{"compound": "orthorhombic La₂CuGaSe₅", "space_group": "Cmc2₁", "system": "H interstitial defect", "method": "DFT-HSE06", "E(1−/1+) - E_VBM [eV]": 1.26, "E_CBM - E(1−/1+) [eV]": 0.14}
{"compound": "YZn3N3", "space_group": "P63/mmc", "system": "interstitial H", "method": "r2SCAN with HSE06 band edges", "E(0/1+) - E_VBM [eV]": 1.84, "E_CBM - E(0/1+) [eV]": 0.01}
{"compound": "Zn2TeS", "space_group": "Cm", "system": "F on S's site, site 2a at 0.92 0 0.28", "method": "DFT-HSE06", "E(1−/1+) - E_VBM [eV]": 1.43, "E_CBM - E(1−/1+) [eV]": 0.67}
{"compound": "Rb2Pd3Se4", "space_group": "Fddd", "system": "interstitial Pd", "method": "r2SCAN+rVV10 with HSE06 band edges", "remark": "further charges may be stable", "E(0/1+) - E_VBM [eV]": 0.18, "E_CBM - E(0/1+) [eV]": 1.45}
{"compound": "monoclinic MgBe₂S₃", "space_group": "Cc", "system": "Mg-site vacancy", "method": "r2SCAN with HSE06 band edges", "remark": "further charges may be stable", "E(0/2+) - E_VBM [eV]": 0.81, "E_CBM - E(0/2+) [eV]": 3.30, "E(2−/1−) - E_VBM [eV]": 2.09, "E_CBM - E(2−/1−) [eV]": 2.02}
{"compound": "Si2ON2", "space_group": "Cmc21", "system": "Na on Si's site", "method": "DD-RSH-CAM", "remark": "further charges may be stable", "E(3−/2−) - E_VBM [eV]": 4.21, "E_CBM - E(3−/2−) [eV]": 3.92}
{"compound": "orthorhombic MgZn₂O₃", "space_group": "Imm2", "system": "Al dopant on a Zn site", "method": "DD-RSH-CAM", "E(0/1+) - E_VBM [eV]": 4.84, "E_CBM - E(0/1+) [eV]": 0.06}
{"compound": "orthorhombic ordered Mg₀.₅Zn₀.₅Se", "space_group": "Pmc2₁", "system": "Zn antisite on the Se site, Wyckoff site 2b, x = 0.5, y = 0.34, z = 0.87", "method": "r2SCAN+rVV10 with HSE06 band edges", "remark": "further charges may be stable", "E(1+/2+) - E_VBM [eV]": 1.39, "E_CBM - E(1+/2+) [eV]": 1.61, "E(0/1+) - E_VBM [eV]": 1.92, "E_CBM - E(0/1+) [eV]": 1.08, "E(1−/0) - E_VBM [eV]": 2.70, "E_CBM - E(1−/0) [eV]": 0.30}
{"compound": "orthorhombic BaCu₆Ge₂S₈", "space_group": "Pbcm", "system": "K dopant on a Ba site", "method": "r2SCAN with HSE06 band edges", "E(1−/0) - E_VBM [eV]": 0.09, "E_CBM - E(1−/0) [eV]": 2.00}
{"compound": "orthorhombic CsCdP₃O₉", "space_group": "Pnma", "system": "Cl dopant on an O site, 4c position, (x, y, z) = (0.36, 0.25, 0.57)", "method": "r2SCAN with HSE06 band edges", "E(1−/1+) - E_VBM [eV]": 3.62, "E_CBM - E(1−/1+) [eV]": 2.80}
{"compound": "orthorhombic ordered Sc₀.₅Al₀.₅N", "space_group": "Pmc2₁", "system": "N-site vacancy, 2a position with (x, y, z) = (0, 0.18, 0.56)", "method": "DD-RSH-CAM", "E(1−/0) - E_VBM [eV]": 3.58, "E_CBM - E(1−/0) [eV]": 1.11, "E(2−/1−) - E_VBM [eV]": 4.69, "E_CBM - E(2−/1−) [eV]": 0.01}
{"compound": "monoclinic Sr₄BiI₅", "space_group": "C2/m", "system": "Bi-site vacancy", "method": "DFT-HSE06", "remark": "further charges may be stable", "E(1+/2+) - E_VBM [eV]": 0.32, "E_CBM - E(1+/2+) [eV]": 1.67, "E(0/1+) - E_VBM [eV]": 1.88, "E_CBM - E(0/1+) [eV]": 0.11}
{"compound": "hexagonal Ba₃Te₂O₉", "space_group": "P6₃/mmc", "system": "Tb dopant on a Ba site, Wyckoff 2c, x = 1/3, y = 2/3, z = 0.25", "method": "DFT-HSE06", "remark": "4f levels left out", "E(1−/1+) - E_VBM [eV]": 3.46, "E_CBM - E(1−/1+) [eV]": 1.03}
{"compound": "α-GeS", "system": "As dopant on a Ge site", "method": "r2SCAN+rVV10 with HSE06 band edges", "E(1−/1+) - E_VBM [eV]": 1.07, "E_CBM - E(1−/1+) [eV]": 0.62}
{"compound": "rock-salt SrS", "system": "S self-interstitial", "method": "r2SCAN+rVV10 with HSE06 band edges", "E(1+/2+) - E_VBM [eV]": 0.07, "E_CBM - E(1+/2+) [eV]": 3.38, "E(0/1+) - E_VBM [eV]": 0.40, "E_CBM - E(0/1+) [eV]": 3.05, "E(2−/0) - E_VBM [eV]": 3.32, "E_CBM - E(2−/0) [eV]": 0.13}
{"compound": "monoclinic Sr₃Al₂P₄", "space_group": "C2/c", "system": "Li dopant on a Sr site, Wyck. 4e, frac. coords [0, 0.1, 0.25]", "method": "DFT-HSE06", "E(1−/1+) - E_VBM [eV]": 0.44, "E_CBM - E(1−/1+) [eV]": 1.54}
{"compound": "rhombohedral ScInO₃", "space_group": "R3̄", "system": "In self-interstitial", "method": "r2SCAN with HSE06 band edges", "remark": "further charges may be stable", "E(1+/3+) - E_VBM [eV]": 4.06, "E_CBM - E(1+/3+) [eV]": 0.81}
{"compound": "monoclinic HfAs₂O₇", "space_group": "P2₁/c", "system": "Cl dopant on an O site, Wyck. 4e, frac. coords [0.4, 0.22, 0.91]", "method": "r2SCAN with HSE06 band edges", "E(1−/1+) - E_VBM [eV]": 3.27, "E_CBM - E(1−/1+) [eV]": 2.97}
{"compound": "Ag2CdSiSe3S", "space_group": "Cm", "system": "Ag vacancy", "method": "r2SCAN+rVV10 with HSE06 band edges", "E(1−/0) - E_VBM [eV]": 0.11, "E_CBM - E(1−/0) [eV]": 1.41}
{"compound": "monoclinic InGaZnO₄", "space_group": "P2/m", "system": "Sn–N defect pair (Sn(In)–N(O)), alloy with ordered site occupancy", "method": "PBE0", "remark": "N_O–Sn_In(+5) may not be converged", "E(1+/5+) - E_VBM [eV]": 1.27}
{"compound": "cubic ordered AlSb₀.₂₅As₀.₇₅", "space_group": "P4̄3m", "system": "As self-interstitial", "method": "DFT-HSE06", "remark": "further charges may be stable", "E(1−/1+) - E_VBM [eV]": 1.00, "E_CBM - E(1−/1+) [eV]": 0.36}
{"compound": "tetragonal LaBiCu₂O₂S₂", "space_group": "P4mm", "system": "F dopant on an O site", "method": "DFT-HSE06", "remark": "further charges may be stable", "E(0/1+) - E_VBM [eV]": 1.42, "E_CBM - E(0/1+) [eV]": 0.00}
{"compound": "tetragonal ordered Hg₀.₂₅Cd₀.₇₅Te", "space_group": "I4̄2m", "system": "Te self-interstitial", "method": "r2SCAN+rVV10 with HSE06 band edges", "E(1+/2+) - E_VBM [eV]": 0.18, "E_CBM - E(1+/2+) [eV]": 0.97, "E(0/1+) - E_VBM [eV]": 0.28, "E_CBM - E(0/1+) [eV]": 0.87}
{"compound": "SrCaTeSe", "space_group": "R3m", "system": "F on Te's site", "method": "r2SCAN+rVV10 with HSE06 band edges", "E(0/1+) - E_VBM [eV]": 2.16, "E_CBM - E(0/1+) [eV]": 0.25}